GGA-PBEsol gives hexagonal Ag2 Th1(11-20) surface [P6/mmm] (7.2 Å thick) a DOS near E_F (about ±0.2 eV) of 1.208 states/eV per atom.

PET-MAD-S 1.6 (machine-learned potential) predicts that Cd2HgS2Te [P3m1] has a bulk modulus B of 47 GPa.